With PBE0-D3(BJ), we obtain for the gas-phase reaction Sc(dmap)3 → Sc(dmap)2 + dmap (dmap: 1-dimethylamino-2-propoxo) a r(Sc-O), leaving ligand, reactant geometry of 1.968 Å, a r(Sc-N), leaving ligand, reactant geometry of 2.598 Å, a total Wiberg-Mayer bond index to the leaving ligand of 0.89, a q_Bader(leaving ligand) in the reactant of -0.71 e and an electronic dissociation energy to unrelaxed fragments of 564 kJ mol⁻¹.